Compound & Symmetry & Case & Functional & Remark & Result \\
\hline
PuH3 & P-3m1 & Hf substituting for Pu, 1 in 12 & EV93 & - & density of states N(E) averaged over approximately E$_F$ ± 0.4 eV 0.701 states/eV per atom; spin polarization near the Fermi level 6.78 %; cell spin magnetic moment 4.546 μB; maximum atom-resolved spin moment 5.026 μB \\
SrAuP & P2$_1$3 & (001) surface, 9.8 Å film & r2SCAN+SOC & - & E$_{vac}$ − E$_{CBM}$ 3.49 eV \\
Fe$_3$Co$_3$Ga$_2$ & Pmmm & point defect Co$_\text{Ga}^{0}$, 32-atom cell, from the pure elements & N12 & doubtful: it includes the strain energy of another functional's geometry & formation enthalpy 1.22 eV \\
LiN3 & R-3m & (11-20) surface, 8.1 Å film & DFT-HSE06 & - & theoretical E$_{gap}$ 4.98 eV \\
CaAu$_3$Zn$_3$ & P6$_3$/m & (0001) surface, 10.5 Å film & DFT-HSE06 & doubtful: it includes the strain energy of another functional's geometry & γ$_{surf}$ 0.82 J/m^2 \\
La$_3$ScO$_6$ & Amm2 & (010) surface, 18.7 Å film & DFT (LDA) & - & theoretical lowest direct band-gap energy E$_{dir}$ 2.916 eV \\
Ag$_8$In & I4/mmm & (100) surface, 4.3 Å film & r2SCAN+D3(BJ)-ATM & doubtful & workfunction 4.15 eV \\
VPt$_3$S$_3$Se$_5$ & Cm & - & GAM & - & density of states N(E) averaged over approximately E$_F$ ± 0.4 eV 0.348 states/eV per atom; spin polarization near the Fermi level 59.15 %; maximum atom-resolved spin moment 1.565 μB \\
tantalum diarsenide & - & thin (101)-oriented layer, about 10 Å thick, with Si for the outermost As & DFT-HSE06 & - & theoretical E$_{gap}$ 0.00 eV \\
Cs$_3$MnCl$_5$ & I4/mcm & point defect V$_\text{Cl}^{0}$ (next to 6 Cs), 36-atom cell & PBEsol+DMFT & - & maximum PM-phase persistent d-shell moment 4.847 μB; largest equal-time local magnetic moment of any d shell 4.862 μB \\
dicalcium manganate & Pbam & (010) surface, 13.9 Å film & r2SCAN+rVV10 & - & total magnetic moment per atom 0.43 μ_B/atom \\
Mg$_2$Sc$_3$Ni$_3$ & P6$_3$/mcm & point defect Sc$_\text{Mg}^{0}$, 32-atom cell, from the pure elements & DFT (LDA) & doubtful: it includes the strain energy of another functional's geometry & formation enthalpy -0.28 eV \\
nickel diphosphide & Pnnm & - & DFT-r2SCAN & - & density of states N(E) averaged over approximately E$_F$ ± 0.4 eV 0.217 states/eV per atom \\
CdAl4SbAs2PSe & Pm & - & DFT-HSE06 & - & ΔH$_f$ -0.58 eV atom⁻¹ \\
W$_2$V$_2$S$_5$Se$_3$ & P3m1 & - & PBEsol+DMFT & - & maximum PM-phase persistent d-shell moment 0.511 μB; largest equal-time local magnetic moment of any d shell 1.836 μB \\
In$_3$Ga$_3$STe$_5$ & Cm & two-dimensional crystal, 2 layers & DFT (LDA) & doubtful & ionization potential (IP) 5.17 eV \\
RhSi$_3$As$_2$ & P1 & point defect Pt$_\text{Rh}$ (site 2 of 2), 1 in 6 & DFT-PBEsol & - & theoretical energy separation between the highest filled and lowest empty states 0.000 eV \\
Fe$_9$Se$_2$S$_6$ & I4/mmm & - & SOGGA & doubtful: it includes the strain energy of another functional's geometry & ΔH$_f$ -0.42 eV atom⁻¹ \\
LaCoBC & Cc & - & DFT-PBEsol & doubtful: the average over energy may be far from the value at the Fermi level itself, and can even change the other way & density of states N(E) averaged over approximately E$_F$ ± 0.4 eV 0.618 states/eV per atom \\
potassium tetrafluoridobromate(III) & I4/mcm & point defect O$_\text{F}$, 1 in 16 & DFT-PBEsol & - & theoretical largest spacing between adjacent energy levels near the Fermi level 2.452 eV; theoretical energy separation between the highest filled and lowest empty states 0.711 eV \\
BaPd$_2$Al$_3$ & P6/mmm & point defect Ag$_\text{Pd}$, 1 in 12 & r2SCAN+rVV10 & - & density of states N(E) averaged over approximately E$_F$ ± 0.4 eV 0.567 states/eV per atom \\
MgCd3Se2Te2 & Cmm2 & Sb substituting for Cd (site 1 of 2), 1 in 12 & r2SCAN+D3(BJ) & - & theoretical largest spacing between adjacent energy levels near the Fermi level 0.929 eV; theoretical energy separation between the highest filled and lowest empty states 0.465 eV \\
NpOS & P4/nmm & - & DFT-r2SCAN & doubtful & density of states N(E) averaged over approximately E$_F$ ± 0.2 eV 1.034 states/eV per atom; spin polarization near the Fermi level 100 % \\
lapieite (CuNiSbS$_3$) & - & (010) surface, 11.1 Å film & DFT-HSE06 & - & theoretical lowest direct band-gap energy E$_{dir}$ 1.302 eV \\
β-Y2Si2O7 & C2/m & Hf substituting for Y, 1 in 6 & DFT (LDA) & doubtful: differences from other cells or methods may come from unequal k-meshes, smearings or other settings & maximum atom-resolved spin moment 0.200 μB \\
ZnAl$_4$As$_4$Se & R3m & (11$\bar{2}$0) surface, 6.0 Å film & sX-LDA & - & E$_{vac}$ − E$_{CBM}$ 5.00 eV \\
B3P2As & P3m1 & (11-20) surface, 8.1 Å film & DFT-PBEsol & - & γ$_{surf}$ 1.96 J/m^2 \\
AuCu5Sn4Bi2 & P3m1 & Si substituting for Bi (next to 6 Cu), 1 in 6 & DFT-r2SCAN & - & lattice constant a 4.231 Å; c-axis length 15.42 Å; average distance from the dopant site to its 6 nearest neighbors 2.493 Å; per-atom volume change ΔV/V$_0$ -1.973 % \\
MnRhCl$_6$ & C2 & two-dimensional crystal, 1 layer & DFT-r2SCAN & - & total magnetic moment per atom 0.50 μ_B/atom \\
Hf2Zr2P3O & Cmmm & - & MACE-MPA-0 (machine-learned potential) & - & atomic volume 16.6 Å³/atom \\
Cu3Au-type VIr$_3$ & - & point defect As$_\text{Ir}$, 1 in 24 & DFT-PBEsol & - & substitution energy E$_{sub}$ 1.45 eV \\
SrCuGaSi2 & I-4m2 & - & r2SCAN-L & - & density of states N(E) averaged over approximately E$_F$ ± 0.4 eV 0.202 states/eV per atom \\